Simulation summary

According to DFT-r2SCAN, an O atom (bonded to 4 Zn at 1.91 to 2.10 Å) in amorphous In-Zn-O with In:Zn = 1:1 (quenched, defect-free, sample ID 2) (remark: such values missed their lab check; a learned potential made the glass; the sign means little, as η is near 1) has a NQCC C_Q for ¹⁷O of 1.88 MHz and a quadrupolar asymmetry of 0.97.
According to DFT-HSE06, V_O with added H near the a-HfO2/a-In2O3 interface (1.3 Å into the a-In2O3 from interface 1) (remark: one site in one model; the passivant doesn't stay bonded at the defect; its depth differs with its charge) has a net magnetic moment (spin only) in charge state +3 of 0.00 μB, a shortest bond length of the H atom, to O, charge state +3 of 0.989 Å and a q_IAO(H), charge state +3 of 0.36 e.
According to DFT-r2SCAN, t-phase Hf0.5Zr0.5O2 (P42/nmc) with 9.38% Sr (cation-site basis) and 4.69% compensating O vacancies (O-site basis) (stress-free, Zr15Hf14Sr3O61 SQS supercell, one configuration) (remark: not checked against measurements; the tetragonal cell is distorted, and is tetragonal only on average; the cell is held, and may deform if free; nearer to cubic than to tetragonal) has an ε_∞ (mean) of 4.73.
At the ωB97M-V//ωB97X-D3(BJ) level, the gas-phase DI channel e⁻ + SeO2Cl → 2e⁻ + SeO2⁺ + Cl (remark: not checked against measurements) shows a minimum energy thermochemically required for the reaction at 0 K of 12.17 eV.
At the r2SCAN-D4//ωB97X-D3(BJ) level, gaseous NiBr (name: nickel monobromide) (remark: not checked against measurements; a ground state's spin is unsure) shows an ionization energy (adiabatic) of 8.55 eV.
At the CCSD(T)//ωB97X-D3(BJ) level, the gas-phase reaction e + SnCl(NH2)2 → NH2⁺ + SnCl(NH2) + 2e (remark: not checked against measurements) shows a minimum energy thermochemically required for the reaction at 0 K of 12.28 eV.
According to r2SCAN+rVV10, the band of the scissor of NH2 bonded to Si (9 modes per cell) on β-Si3N4(0001) surface terminated with 6.0 NH2 and 6.0 NH per nm² (computational cell 1.5 nm² in area) (remark: such values missed their lab check in r2SCAN+rVV10) has a lowest harmonic frequency in the band of 1522 cm-1, a harmonic wavenumber of the highest mode in the band of 1544 cm-1, a harmonic wavenumber for polarization perpendicular to the surface of 1544 cm-1 and a harmonic IR band position for light polarized parallel to the surface of 1522 cm-1.
According to harmonic transition-state theory on optB88-vdW//rev-vdW-DF2, the reaction Ta(CH3)3Cl2* + Si* → Ta(CH3)3Cl* + SiCl* on Si-terminated TaSi2(10-12) (remark: the same calculation in rev-vdW-DF2 missed its lab check on barriers; a lower path, on which other bonds change too, may exist) has a log₁₀(k_1/s⁻¹), forward step, per site with θ = 1 for each adsorbed reactant, T = 200 °C of -2.0, a log₁₀(k_1/s⁻¹), forward step, per site with θ = 1 for each adsorbed reactant, T = 300 °C of 0.6, a log₁₀(k_1/s⁻¹), forward step, per site with θ = 1 for each adsorbed reactant, T = 400 °C of 2.5 and a log10 of the reverse rate constant in s⁻¹ at 300 °C, per site at unit coverages of -1.8.
According to r2SCAN+rVV10, the reaction O-H* + Hf(NMe2)4 → O-Hf(NMe2)3* + HNMe2 (Hf(NMe2)4 = tetrakis(dimethylamido)hafnium) at a full inhibitor layer of butanal (bound by butanal + H* → C4H9O*; 3.0 per nm²), less one molecule per cell, on hydroxylated (-111) surface of monoclinic ZrO2, with 4.5 bridging OH groups per nm² (1.33 nm² of surface per supercell) (remark: an unconfirmed saddle) has a Bader atomic charge of the H atom taking part in the reaction, at the transition state of 0.56 e, a Bader atomic charge of the Hf atom taking part in the reaction, at the transition state of 2.57 e and a Bader atomic charge of the N atom taking part in the reaction, at the transition state of -1.25 e.
According to scalar-relativistic MP2, a free pair of neutral molybdenum and bismuth atoms (different orbitals for different spins, lowest state found) (remark: unlike r2SCAN's) has an excess of α over β electrons at an interatomic distance of 0.5 Å of 3.
According to r2SCAN-D4//ωB97X-D3(BJ), the gas-phase reaction WF6 + Si(OCH3)(OSiH3)3 → W(CH3O)F5 + SiF(OSiH3)3 (second reactant: a molecular model of a methoxy group; surface modeled: silica) (remark: not checked against measurements; part of the path wasn't followed, so the barrier may be higher) has an enthalpy of the singlet transition state relative to the separated reactants at 298 K of 45.0 kJ/mol.
According to PBEsol (partly with r2SCAN force constants) + T-matrix and Boltzmann transport, a platinum atom occupying a magnesium lattice site (Pt_Mg) in MgO (magnesium oxide) (charge state 0, 2 unpaired spins, defect concentration 1e20 cm⁻³) (remark: the same calculation in r2SCAN missed its lab check; leaves out scattering by the defect's spin or reorientation) has a mode-averaged phonon scattering rate at 2 THz due solely to defect-induced mass disorder of 14 ns⁻¹, a mode-averaged phonon scattering rate at 3 THz due solely to defect-induced mass disorder of 600 ns⁻¹, a mode-averaged phonon scattering rate at 4 THz due solely to defect-induced mass disorder of 150 ns⁻¹, a mode-averaged phonon scattering rate at 6 THz due solely to defect-induced mass disorder of 44 ns⁻¹, a mode-averaged phonon scattering rate at 8 THz due solely to defect-induced mass disorder of 25 ns⁻¹ and a mode-averaged phonon scattering rate at 12 THz due solely to defect-induced mass disorder of 20 ns⁻¹.
According to ωB97M-V/SMD//B3LYP-D4, the transition state in the aqueous cleavage of the Ga-Sb bond of GaCl2(H2O)-SbH2 (a cluster model of GaSb) by H3PO4 (3 further explicit waters, etchant at 1 mol/L, direct path with no adduct; at this point: Ga-O forms, Ga-Sb breaks and 2 H transfers) has a Wiberg bond order (WBO) of the gallium–antimony bond to the leaving group of 0.84, a partial charge on the central Ga from IAO population analysis of 0.75 e, an IAO partial charge of the leaving antimony atom of 0.44 e and a WBI of the forming Ga–O bond of 0.39.
According to LAK on r2SCAN geometries, a Zn atom (bonded to 4 O; 3.07 Å from the defect) at interstitial H (charge +1; as a hydroxyl; nearest metals Zn at 2.5 Å, Zn at 2.5 Å, In at 2.7 Å, In at 2.9 Å and Zn at 3.1 Å) in amorphous In-Zn-O with In:Zn = 1:2 (remark: such values missed their lab check; a learned potential made the glass; includes a lasting rearrangement of the glass) has a ⁶⁷Zn NQCC (C_Q) of -11.0 MHz.
According to PBEsol + non-self-consistent spin-orbit coupling on rescaled r2SCAN geometries, a freestanding (111) thin film (t = 1.37 nm) of Mo (molybdenum) (Im-3m) (15 monolayers) has a g(E_F), electronic density of states per atom at the Fermi level of 0.758 states/(eV atom).
At the PBEsol on rescaled r2SCAN geometries level, a freestanding (110) thin film (t = 0.42 nm) of RuAl (ruthenium aluminide) (Pm-3m) (2 monolayers, 300 K, transport along [001]) (remark: not checked against measurements) shows a ballistic conductance divided by width (G_b/W) of 5.06 G₀/nm, a ballistic conductance per unit cross-sectional area of 0.931 ×10¹⁵ S/m², a per-area ballistic conductance ratio (G/A)/(G/A)_bulk of 0.727 and a (σ/τ)/(σ/τ)_bulk at equal constant τ of 0.495.
According to PBEsol on r2SCAN geometries, Ru_i in amorphous MoN (relaxation started from the biggest holes in the network, averaged over sites) (remark: the same calculation in r2SCAN missed its lab check; a learned potential made the glass; a lower path may be missing; single hops understate the barrier to diffusion) has a migration barrier of the lowest-energy single hop, relative to its starting site of 1.54 eV and a dissolution energy at the saddle point of the lowest-barrier hop, relative to bulk Ru of 2.23 eV.
At the r2SCAN+rVV10 level, V_O near the a-SiO2/a-InGaZnO4 interface, model 2 (1.8 Å into the amorphous SiO2 from interface 1, total charge 0, reaction: Si-Si + H2O → Si-OH + H-Si) (remark: one path at one site in one model; the bonds that change differ from those named; may include a change elsewhere in the stack; not checked against measurements) shows an energy of the reaction-path starting point relative to the neutral site and H2O at infinite separation of -0.72 eV and an E_FS relative to neutral site + H2O(g) of -3.00 eV.
At the transition-state theory on rev-vdW-DF2//r2SCAN+rVV10 level, the reaction [C4H12NSi]* + Mo(C6H6)2 → [C4H12NSi]Mo(C6H6)* + C6H6 at a full inhibitor layer of bis(dimethylamino)dimethylsilane (bound by SiMe2(NMe2)2 + H* → SiC4H12N* + C2H7N; 1.8 per nm²) on amorphous Al2O3 film surface with an areal OH density of 7.2/nm² (1.11 nm² supercell, gas pressure 10 Pa) (remark: not checked against measurements; from a constrained structure, not a true saddle; one patch of a glass that a learned potential made; the slab has a lower form; the true top may be higher; with estimated vibrations) shows an Arrhenius activation energy of the reaction from the adsorbed state at 250 °C of 2.30 eV and a log10 of the forward rate constant from the adsorbed state (s⁻¹) at 250 °C of -8.7.
At the r2SCAN+rVV10 level, N in place of O at the 180° domain wall on (110) in polar orthorhombic (Pca21) Hf0.5Zr0.5O2 (with the tetragonal pattern reversed and the polar layers in register, cations ordered in planes that alternate along c, charge -1, defect at (0.25, 0.25, 0.25) of the non-polar parent's cell, 4-fold O site, one defect per 74 Å² of wall, wall moving with oxygen crossing the cation plane) (remark: not checked against measurements; depends on the cell's width; uncorrected for its images' field, which can attract the wall) shows a barrier to the wall stepping through the defect in the more favourable direction of 0.113 eV, an energy barrier for the DW to step through the point defect, hard direction of motion of 0.319 eV, an E_a for domain-wall motion past the defect (overall, easy direction) of 0.400 eV and an overall migration barrier of the domain wall past the defect in the harder direction of 0.420 eV.
According to ωB97M(2) with measured sublimation enthalpies and rev-vdW-DF2's formation energy of the solid, the reaction Mo((CH3)3CN)2(N(CH3)2)2(g) + Si2H6(g) → MoSi2(s) + (CH3)3CNH2(g) + CH3C(CH2)CH3(g) + 2 CH3NCH2(g) + 2 H2(g) + NH3(g) (remark: the same calculation in ωB97M-V missed its lab check) has a change in enthalpy on reaction, ΔH, at 298 K of -1.08 eV.
According to LC-ωPBE-D3(BJ)/SMD//B3LYP-D4, the aqueous oxidation of the Ge-H bond of Ge(SiH3)2F-H (a cluster model of SiGe) by peracetic acid (3 further explicit waters, etchant at 1 mol/L, multistep oxidation) (remark: this method missed its lab check; no saddle was found, so a constrained structure stands in for it) has a ΔG of TS1 for Ge-O bond formation at 25 °C with respect to the separate reactants of 25.2 kJ/mol.
According to r2SCAN on HSE06 geometries, a boron–boron defect pair (B_Ga–B_Ga) in GaN (gallium nitride) (charge +1, spin 1/2, about C1 symmetry, nucleus: Ga with 4 N at 1.93 to 2.00 Å, 2.0 Å from the atom with the most spin) (remark: the isotropic part lacks core polarization; in a test radical the isotropic part was over 25% off the all-electron value) has a ⁶⁹Ga isotropic hyperfine coupling of -99.3 MHz and a dipolar hyperfine coupling T(⁶⁹Ga) (A∥ = A_iso + 2T) of -1.75 MHz.
According to DFT-r2SCAN, the iron interstitial (Fe_i) in Si (silicon) (remark: may be far off, from a poor partition) has an iron Bader net charge at a total defect charge of +1 of 0.39 e and an iron Bader net charge at a total defect charge of 0 of 0.22 e.